With PBEsol on HSE06 geometries, we obtain for a nitrogen–tin defect pair (N_i–Sn_Si) in diamond cubic Si (charge 0, spin 1/2, about Cs symmetry, nucleus: Si with 4 Si at 2.33 to 2.36 Å, 3.75 Å from the atom with the most spin, mean of 2 alike) (remark: sensitive to the k-mesh) an atomic spin population (Voronoi partitioning) of 0.026 electrons.